1. SiO2-LAU at T = 220 K and p = 3 bar, 10% Kr in Ar: our DFT code (PBE-D4) adsorption selectivity S_ads 67.9
2. CAN-structured AlPO4 molecular sieve under 1.7 bar at 330 K, 20% Xe in Kr: our DFT code (PBE-D4) adsorption selectivity S_ads 23.6
3. GaPO4-LAU at T = 380 K and p = 3 bar, 5% Cl2 in N2: VASP (PBE-TS) adsorption selectivity S_ads 258